Computed values

Task: estimate the r²SCAN+rVV10 with HSE06 band edges result for a Nb_Mo center in molybdenite (MoS2) (No. 194) (with the pure elements as reservoirs) (remark: not checked against measurements).
Answer: formation energy with Fermi level in mid gap -1.19 eV and most stable charge with Fermi level in mid gap -1 e